Computed values

crystal & space group & system & method & result \\
\hline
MgZnCdO3 & P1 & - & HSE06 & theoretical band gap Eg 2.50 eV \\
Cd3ZnS3Te & P3m1 & -1.5% biaxial strain in the (0001) plane & r²SCAN+D4 & average volume per atom 25.3 Å^3/atom \\